1. wurtzite GaN, P–Fe complex (PN–FeGa), charge 0, spin 5/2, about C3v symmetry, nucleus: Fe with 3 N at 1.95 Å and 1 P at 2.25 Å, part of the defect and with the most spin: HSE06 hybrid DFT (remark: transition-metal guests' couplings missed their lab check; the orbital term is left out, and may be large) ⁵⁷Fe hyperfine principal value of smallest magnitude -12.9 MHz, ⁵⁷Fe principal HFCC (middle of the three by magnitude) -12.9 MHz, ⁵⁷Fe hyperfine A-tensor principal value (largest in magnitude) -14.4 MHz, core-polarization contribution to the ⁵⁷Fe isotropic hyperfine coupling constant -26.2 MHz